First-principles data

HSE06 on r2SCAN geometries predicts that an O atom (bonded to 1 In, 1 Ga and 1 Zn; 2.76 Å from the defect) at an O vacancy holding one H (charge +1; as H on metal; the missing O was bonded to 1 In, 1 Ga and 2 Zn; nearest metals Zn at 1.9 Å, Zn at 2.0 Å, Ga at 2.4 Å, In at 2.4 Å and Zn at 2.9 Å) in amorphous phase of In-Ga-Zn-O with 1:3:6 cation stoichiometry (remark: such values missed their lab check; a learned potential made the glass) has a NQCC C_Q for ¹⁷O of 5.74 MHz.

DFT-r2SCAN gives an O atom (bonded to 1 In and 2 Zn at 1.94 to 2.06 Å) in amorphous phase of In-Ga-Zn-O with 2:1:3 cation stoichiometry (defect-free, quenched sample 4) (remark: such values missed their lab check; a learned potential made the glass) a NQCC C_Q for ¹⁷O of -3.48 MHz and a quadrupolar asymmetry parameter ηQ of 0.72.

DFT-r2SCAN predicts that an O atom (bonded to 3 In and 1 Ga at 1.92 to 2.63 Å) in amorphous phase of In-Ga-Zn-O with 2:3:1 cation stoichiometry (defect-free, quenched sample 4) (remark: such values missed their lab check; a learned potential made the glass) has a NQCC C_Q for ¹⁷O of 2.49 MHz and a quadrupolar asymmetry parameter ηQ of 0.74.

HSE06 on r2SCAN geometries predicts that an O atom (bonded to 2 In and 2 Ga; 2.53 Å from the defect) at an O vacancy holding one H (charge -1; as H on metal; the missing O was bonded to 2 In and 2 Ga; nearest metals Ga at 1.6 Å, Ga at 1.7 Å, In at 2.5 Å, In at 2.9 Å and In at 3.5 Å) in amorphous In-Ga-Zn oxide (In:Ga:Zn = 3:2:1) (remark: such values missed their lab check; a learned potential made the glass; metals trap two of the electrons, and in HSE06 such forms are almost never as stable as charge +1; includes a lasting rearrangement of the glass) has a NQCC C_Q for ¹⁷O of 3.91 MHz.